Computed values

Crystal & Case & Functional & Remark & Bare-substrate work function [eV] \\
\hline
bare (111)-oriented copper surface & ordered monolayer of the thiol C12H23F3S (R-SH → RS* + ½ H2, R = 12,12,12-trifluorododecyl), 4.55 molecules per nm², 1 per cell & r2SCAN+rVV10 on rev-vdW-DF2 geometries & not checked against measurements & 4.96 \\
bare Mo(110) & ordered monolayer of the phosphonic acid C10H6F17O3P (R-PO(OH)2 → RPO3H* + ½ H2, R = 1H,1H,2H,2H-perfluorodecyl), 3.58 molecules per nm², 1 per cell & optB88-vdW on rev-vdW-DF2 geometries & not checked against measurements; noisy by about 0.05 eV & 4.85 \\